DFT results

ordered Ga₀.₅Al₀.₅As in #1, Liᵢ×, periodic cell with 36 atoms
functional: DFT-r2SCAN
calculated maximum gap around the Fermi energy: 1.518 eV
calculated ε(lowest unoccupied) − ε(highest occupied): 0.000 eV

WMoTe4 in P-6m2
functional: PBE0
calculated maximum gap around the Fermi energy: 1.891 eV
calculated ε(lowest unoccupied) − ε(highest occupied): 1.891 eV